Calculated properties

DFT-PBEsol run on ZnSn₄(001) in Ccce, No. 68, d_slab = 9.8 Å finished: surface energy = 0.50 J/m2
DFT-HSE06 run on MgYPd4Sn2 in R-3m, (10-10) surface, 4.0 Å film (remark: doubtful: it includes the strain energy of another functional's geometry) finished: surface energy = 1.17 J/m2
EAM (force field) run on FePt₃Ni₄(010) in Immm, No. 71, d_slab = 7.5 Å finished: surface energy = 2.45 J/m2
vdW-DF run on Sr2P in R-3m, (11-20) surface, 6.7 Å film (remark: doubtful: it includes the strain energy of another functional's geometry) finished: surface energy = 0.68 J/m2
r2SCAN+SOC run on LuAuSi(11-20) in P-6m2, No. 187, d_slab = 6.4 Å (remark: doubtful: it includes the strain energy of another functional's geometry) finished: surface energy = 1.53 J/m2
DFT-r2SCAN run on YNiAl4Ge2 in R-3m, (11-20) surface, 10.2 Å film finished: surface energy = 1.40 J/m2
MACE-MPA-0 (machine-learned potential) run on YbRu₂Ge₂(100) in I4/mmm, No. 139, d_slab = 6.3 Å finished: surface energy = 1.66 J/m2
DFT-PBEsol run on FeCo₄Ni₈(100) in C2/m, No. 12, d_slab = 11.7 Å finished: surface energy = 2.96 J/m2